Computed values

crystal, space group, system, method, remark, result
GaAl3BAs5 (11-20), R3m, 3.9 Å slab, MS-PBEl, doubtful: it includes the strain energy of another functional's geometry, surface energy γ 0.46 J m-2
Nb2Ni7, C2/m, "(001) surface, 17.6 Å film", r2SCAN, -, surface energy γ 2.59 J m-2
Np4SO3, Pm-3m, "selenium at the sulfur position (Se_{S}), substituted fraction x = 1/4", PBEsol, -, energy of substitution 2.57 eV
FeRh3Al2, P4/mmm, "(101) surface, 11.2 Å film", PBEsol, -, calculated bandgap 0.00 eV